| compound | symmetry | method | incompressibility [GPa] | expt. |
|---|---|---|---|---|
| wurtzite InSb | - | r²SCAN+D3(BJ) | 46 | InSb (zincblende, F-43m): bulk modulus 47 GPa |
| CuZnSn2O6 | R3 | MACE-MPA-0 (machine-learned potential) | 170 | - |
| N4 Nb1 Ti2 V1 | C2/m, monoclinic | MACE-MPA-0 (machine-learned potential) | 239 | - |
| As5 Ga4 In3 N2 | R3m, rhombohedral | PET-OMAD-S (machine-learned potential) | 71 | - |
| CuAu-ordered Ga2PAs | P-4m2 | PET-OMAD-S+D3(BJ) (machine-learned potential) | 75 | - |
| ordered Sr0.5Ca0.5ZrO3 | Imm2, orthorhombic | rigid-ion Morse (force field) | 174 | - |
| C2 Sc1 Ta1 | Imma, orthorhombic | DFT-PBEsol | 254 | - |
| fluorite CdF2 | Fm-3m | DFT (r2SCAN) | 115 | bulk modulus 105.4 GPa (adiabatic) |